Computed values

sodium lanthanum selenide (NaLaSe2) (C2/m) by DD-r²SCANH with spin-orbit coupling -> computed band gap 2.99 eV
Li8OS3 (I4/mmm) by r2SCAN -> computed band gap 3.73 eV
MoTeO6 (P2/c) by r²SCAN+U -> computed band gap 1.87 eV
AsS (Pbcn) by r²SCAN+rVV10 -> computed band gap 0.75 eV; vs measured: AsS (realgar, P21/c): band gap = 2.5 eV
palladium aluminum germanide (Pd2AlGe2) (P-3m1) by r2SCAN -> computed band gap 0.00 eV
cesium silver iodide (CsAg2I3) (Cmcm) by HSE06 -> computed band gap 3.31 eV
CsTa8Si2Te8 (P422) by r2SCAN -> computed band gap 0.00 eV
sodium actinium sulfide (NaAcS2) (R-3m) by HSE06 -> computed band gap 3.65 eV
barium calcium zirconium oxide (BaCaZr2O6) (Pmn2_1) by HSE06 -> computed band gap 5.33 eV
In14CrGe6S28 (P-1) by r²SCANh -> computed band gap 1.22 eV
Ba3Al4Sb2Si4O22 (P-3) by HSE06 -> computed band gap 5.19 eV
zinc palladium oxide (Zn29PdO30) (Cm) by r2SCAN -> computed band gap 0.38 eV
tin vanadium sulfide (SnV16S24) (P-31m) by HSE06 -> computed band gap 0.00 eV
NaTi9Ta4NS25 (P1) by r2SCAN -> computed band gap 0.00 eV
BaThSbS (P4/nmm) by LDA -> computed band gap 0.00 eV
TlMn3Al7SnTe16 (P1) by HSE06 -> computed band gap 0.28 eV